{"formula": "rhombohedral YCuO3", "sg": "R-3c", "xc": "MACE-MPA-0 (machine-learned potential)", "formation energy [eV/atom]": -2.10}
{"formula": "KNbO3", "sg": "Amm2", "case": "at 7.5 GPa", "xc": "HSE06 hybrid DFT", "mean electron effective mass [m_e]": 0.45}
{"formula": "orthorhombic Mn3PdNi4", "sg": "Pmm2", "xc": "DFT (PBEsol)", "remark": "not the ground state; doubtful", "net magnetic moment [μB/atom]": 0.44}
{"formula": "triclinic C5H4N2O3S2", "sg": "P-1", "case": "at 0.5 GPa", "xc": "rVV10", "lowest optical phonon at the zone centre (negative if imaginary) [cm⁻¹]": 65.99}
{"formula": "tetragonal RuNi2Cu2Al5", "sg": "P4mm", "xc": "r2SCAN meta-GGA", "density of states within about 0.2 eV of the Fermi level [states/eV per atom]": 0.251, "shear modulus (Hill average) [GPa]": 92.43, "Young's modulus (Hill average) [GPa]": 233.6, "elastic constant C11 [GPa]": 247.4, "elastic constant C12 [GPa]": 133.0, "elastic constant C13 [GPa]": 114.4}
{"formula": "LaB4C4", "sg": "P-6m2", "xc": "DFT (PBEsol)", "volume [Å³/atom]": 12.8}
{"formula": "trigonal SrRu2O6", "sg": "P-31m", "xc": "PBEsol+DMFT", "largest lasting moment of a d shell in the paramagnet [μB]": 0.829, "largest instantaneous moment of a d shell [μB]": 1.869, "mass enhancement of the quasiparticles": 1.984}
{"formula": "tetragonal Hf3NbO8", "sg": "P-4m2", "xc": "DFT-LDA", "computed band gap [eV]": 0.00}